DFT results

Task: estimate the PET-OMAD-S (machine-learned potential) result for Zr3Co (Cmcm) (+2.25% shear strain between [010] and [001]).
Answer: minimum optical phonon frequency ω_min at the Γ point (imaginary modes negative) 77.62 cm⁻¹

Task: estimate the AM05 result for tetragonal AgNaCdSiS4 (I-4, tetragonal) (remark: doubtful: it includes the strain energy of another functional's geometry).
Answer: formation energy per atom -0.61 eV atom⁻¹

Q: What does HSE06 give for hexagonal yttrium zinc phosphide YZn3P3 (P63/mmc, hexagonal)?
A: The lattice parameter along the a axis is 3.991 Å, the c-axis lattice parameter is 19.88 Å, the mass density is 4.578 g cm⁻³ and the average nearest-neighbor distance is 2.459 Å.

Task: estimate the PBEsol result for tetragonal Ag2ZnGeS4 (I-42m, tetragonal).
Answer: volume per atom 20.9 Å³/atom

Q: What does PBEsol+D3 give for GaBP2 (Cm)?
A: The electron effective mass m* is 0.31 m_0.

Q: What does LDA give for tetragonal calcium tin antimonide CaSn2Sb (P4/mmm, tetragonal) (-4.5% biaxial strain parallel to (001), zero out-of-plane strain) (remark: doubtful)?
A: The average band velocity magnitude at E_F is 8.317 10⁵ m/s and the strain energy per atom is 47.64 meV per atom.

Task: estimate the SevenNet-l3i5 (machine-learned potential) result for Mo2Si3C5 (R3m) (-0.5% uniaxial strain along [0001]).
Answer: strain energy per atom 0.310 meV per atom and uniaxial normal stress (compression negative) -1.744 GPa

Task: estimate the PBEsol result for orthorhombic AgCNS (-2% equibiaxial strain in (001)).
Answer: ε_s 6.8

Q: What does HSE06 give for cubic nickel palladium zinc arsenide NiPd3Zn4As4 (P-43m, cubic)?
A: The formation energy per atom is -0.38 eV atom⁻¹.

Task: estimate the MACE-MPA-0 (machine-learned potential) result for W3Rh5 (Amm2).
Answer: G_Hill 141.1 GPa, isotropic Young's modulus in the Voigt–Reuss–Hill (VRH) scheme 368.7 GPa, highest phonon frequency at q = 0 for the cell used in the calculation 216.8 cm⁻¹, ν_VRH 0.306, aggregate compressional wave velocity V_P 5.783 km/s and polycrystalline shear wave velocity 3.055 km/s

Q: What does PBEsol give for rhombohedral CdZn4S4Te (R3m, rhombohedral)?
A: The formation energy per atom is -0.65 eV atom⁻¹.

Q: What does r2SCAN-L give for cubic strontium lanthanum silver germanide SrLaAgGe (F-43m, cubic) (remark: doubtful)?
A: The density of states within about 0.2 eV of the Fermi energy is 0.362 states/eV per atom and the average band velocity magnitude at E_F is 3.323 10⁵ m/s.

Q: What does PBEsol give for monoclinic strontium lanthanum silver selenide SrLaAgSe3 (C2/m, monoclinic)?
A: The formation energy per atom is -1.53 eV atom⁻¹.

Task: estimate the r2SCAN result for Ba2CaAl (P4/mmm).
Answer: ρ(300 K) 50.6 uOhm cm

Task: estimate the PBEsol result for tetragonal vanadium sulfide VS2 (P42/mnm, tetragonal).
Answer: density of states within about 0.4 eV of the Fermi energy 0.750 states/eV per atom

Task: estimate the r2SCAN result for Ba4P2FBr (P2/m) (remark: doubtful).
Answer: electron effective mass m* 0.48 m_0

Task: estimate the PET-OMAD-S (machine-learned potential) result for orthorhombic intermetallic LaAuInGa2 (Imm2, orthorhombic).
Answer: G_Hill 28.49 GPa, isotropic Young's modulus in the Voigt–Reuss–Hill (VRH) scheme 76.22 GPa, ν_VRH 0.338, aggregate compressional wave velocity V_P 3.576 km/s, polycrystalline shear wave velocity 1.770 km/s and Debye temperature from elastic wave velocities 212.6 K

Task: estimate the PBEsol result for trigonal Al4AsSb3 (P3m1, trigonal) (remark: without LO-TO splitting).
Answer: top zone-centre optical mode 351 cm⁻¹

Task: estimate the r2SCAN+D3(BJ) result for tetragonal sodium magnesium aluminum sulfide NaMg2AlS4 (I-42m, tetragonal) (-1.2% equibiaxial strain in (100)).
Answer: volume per atom 22.0 Å³/atom

Task: estimate the HSE06 result for rhombohedral BaMgC2O6 (R-3, rhombohedral) (in the SrMgC2O6 lattice).
Answer: calculated electronic band gap 6.40 eV

Q: What does PBEsol give for orthorhombic HfZrP2S2 (Imm2, orthorhombic)?
A: The volume per atom is 17.2 Å³/atom.

Q: What does r2SCAN give for Sr2PbO4 (I4/mmm)?
A: The electron effective mass m* is 0.41 m_0.

Task: estimate the PET-OMAD-S (machine-learned potential) result for tetragonal Mg5STe4 (I-4m2, tetragonal).
Answer: bulk elastic modulus 38 GPa

Q: What does HSE06 give for tetragonal Sc2SeI4 (I4/mmm, tetragonal) (in the Tl2SeI4 lattice)?
A: The calculated electronic band gap is 0.00 eV.